DFT results

Q: What does DFT (PBEsol) give for Nb₅Sb (Cmmm) (remark: without LO-TO splitting)?
A: The highest phonon wavenumber at q = 0 (without LO–TO splitting) is 243 1/cm.

Task: estimate the CHGNet 0.3.0 (machine-learned potential) result for Ru ((0001) in-plane biaxial strain of -0.8%) (remark: without LO-TO splitting).
Answer: highest phonon wavenumber at q = 0 (without LO–TO splitting) 102 1/cm

Task: estimate the r2SCAN meta-GGA result for SrMgAl3 (I-4m2) (remark: without LO-TO splitting).
Answer: highest phonon wavenumber at q = 0 (without LO–TO splitting) 349 1/cm

Q: What does DFT (PBEsol) give for SrTeWO₆ (P3) (remark: without LO-TO splitting)?
A: The highest phonon wavenumber at q = 0 (without LO–TO splitting) is 857 1/cm.

Q: What does DFT (PBEsol) give for KOsAlH₆ (P312) (remark: without LO-TO splitting)?
A: The highest phonon wavenumber at q = 0 (without LO–TO splitting) is 2062 1/cm.

Q: What does PET-OMat-S+D3(BJ) (machine-learned potential) give for C₆H₈N₂O₂ (P2₁/c) (at 4.5 GPa) (remark: without LO-TO splitting)?
A: The highest phonon wavenumber at q = 0 (without LO–TO splitting) is 3131 1/cm.

Task: estimate the HSE06 hybrid DFT result for Ca₅PdAg₄ (P4/mmm) (remark: without LO-TO splitting).
Answer: highest phonon wavenumber at q = 0 (without LO–TO splitting) 211 1/cm

Q: What does DFT (PBEsol) give for TiZnMg2 (P4/mmm) (remark: without LO-TO splitting)?
A: The highest phonon wavenumber at q = 0 (without LO–TO splitting) is 334 1/cm.

Task: estimate the PET-MAD-S 1.6 (machine-learned potential) result for La₂Pt₄InCd₃ (P4̄m2) (remark: without LO-TO splitting).
Answer: highest phonon wavenumber at q = 0 (without LO–TO splitting) 214 1/cm

Q: What does WC give for K₅AgO₂Se (P4/mmm) (remark: without LO-TO splitting)?
A: The highest phonon wavenumber at q = 0 (without LO–TO splitting) is 544 1/cm.

Task: estimate the MACE-MPA-0 (machine-learned potential) result for WMn2 (Fd-3m) (remark: without LO-TO splitting).
Answer: highest phonon wavenumber at q = 0 (without LO–TO splitting) 202 1/cm

Q: What does SevenNet-l3i5 (machine-learned potential) give for Hf₂MnPt₉ (P4/mmm) (remark: without LO-TO splitting)?
A: The highest phonon wavenumber at q = 0 (without LO–TO splitting) is 202 1/cm.

Q: What does rev-vdW-DF2 give for AlAsSiS (P3m1) (remark: without LO-TO splitting)?
A: The highest phonon wavenumber at q = 0 (without LO–TO splitting) is 494 1/cm.

Q: What does PET-OMAD-S (machine-learned potential) give for Sn7C2Si5 (R3m) (remark: without LO-TO splitting)?
A: The highest phonon wavenumber at q = 0 (without LO–TO splitting) is 703 1/cm.

Q: What does SevenNet-l3i5 (machine-learned potential) give for MnCoNi₆ (Pmm2) (remark: without LO-TO splitting)?
A: The highest phonon wavenumber at q = 0 (without LO–TO splitting) is 302 1/cm.

Task: estimate the PET-OMAD-S (machine-learned potential) result for In₂Sc₃GaN₆ (Pm) (remark: without LO-TO splitting).
Answer: highest phonon wavenumber at q = 0 (without LO–TO splitting) 626 1/cm

Q: What does DFT (PBEsol) give for HgZn₄S₃Se₂ (I4̄m2) (remark: without LO-TO splitting)?
A: The highest phonon wavenumber at q = 0 (without LO–TO splitting) is 313 1/cm.

Q: What does PET-OMat-S (machine-learned potential) give for U₂CoPtGe (Pmc2₁) (remark: without LO-TO splitting)?
A: The highest phonon wavenumber at q = 0 (without LO–TO splitting) is 254 1/cm.

Task: estimate the DFT (PBEsol) result for NaAg₂PS₄ (I4̄2m) (remark: without LO-TO splitting).
Answer: highest phonon wavenumber at q = 0 (without LO–TO splitting) 509 1/cm

Q: What does SevenNet-0 (machine-learned potential) give for CrTiNbN₃ (I4mm) (remark: not the ground state; without LO-TO splitting)?
A: The highest phonon wavenumber at q = 0 (without LO–TO splitting) is 535 1/cm.

Task: estimate the PET-OMat-S (machine-learned potential) result for AgCuNiSn (Pmmm) (remark: without LO-TO splitting).
Answer: highest phonon wavenumber at q = 0 (without LO–TO splitting) 191 1/cm

Q: What does HSE06 hybrid DFT give for Co₅GaAl₄ (P4/mmm) (remark: without LO-TO splitting)?
A: The highest phonon wavenumber at q = 0 (without LO–TO splitting) is 450 1/cm.

Q: What does HSE06 hybrid DFT give for Ta₃PdAu₂ (P4/mmm) (remark: without LO-TO splitting)?
A: The highest phonon wavenumber at q = 0 (without LO–TO splitting) is 176 1/cm.

Task: estimate the WC result for Ag₆CdIn (P4/mmm) (remark: without LO-TO splitting).
Answer: highest phonon wavenumber at q = 0 (without LO–TO splitting) 174 1/cm